Computed values

| formula | symmetry | case | functional | remark | result |
|---|---|---|---|---|---|
| ordered MoS0.5Se1.5 | Cm | 2D sheet, layer count 1 | optB88-vdW | - | hole effective mass m_h* harmonically averaged over directions 0.666 mₑ |
| MnBi2Te4 | R-3m | 2D sheet, layer count 1 | LDA | doubtful | hole effective mass m_h* harmonically averaged over directions 0.421 mₑ |
| Cd4TeS3 | P-43m | - | GGA-PBE | - | hole effective mass m_h* harmonically averaged over directions 0.220 mₑ; Voigt–Reuss–Hill shear modulus 15.75 GPa; Hill Young's modulus E_H 42.59 GPa; mixing energy relative to CdTe and CdS in the F-43m structure 30.52 meV per atom; VRH Poisson's ratio 0.352; polycrystalline longitudinal elastic wave velocity v_l 3.748 km s⁻¹ |
| ordered GaP0.2As0.8 | R3m | - | GGA-PBE | - | hole effective mass m_h* harmonically averaged over directions 0.065 mₑ; Voigt–Reuss–Hill shear modulus 42.47 GPa; Hill Young's modulus E_H 104.2 GPa; C11 127.0 GPa; C12 35.65 GPa |
| monoclinic indium monoselenide | - | 2D sheet, layer count 1 | LDA | - | hole effective mass m_h* harmonically averaged over directions 0.615 mₑ |
| InAlO3 | Imma | - | GGA-PBE | doubtful | hole effective mass m_h* harmonically averaged over directions 1.714 mₑ |
| Cd2Zn2Te3Se | R3m | - | LDA | - | hole effective mass m_h* harmonically averaged over directions 0.178 mₑ |
| K2BiSbF12 | Cmmm | - | GGA-PBE | doubtful | hole effective mass m_h* harmonically averaged over directions 7.090 mₑ |